HSE06 predicts that AuAgPt<sub>8</sub> (#10) has a heat of formation of 0.00 eV per atom.

OFR2 gives Sn<sub>2</sub>TeSe<sub>6</sub> (#12) (remark: doubtful: it includes the strain energy of another functional's geometry) a heat of formation of -0.27 eV per atom.

PBEsol predicts that AlNi<sub>2</sub>Mo (#194) has a heat of formation of -0.21 eV per atom.

r2SCAN+D3(BJ)-ATM predicts that In<sub>2</sub>CuLiTe<sub>4</sub> (#121) has a heat of formation of -0.55 eV per atom.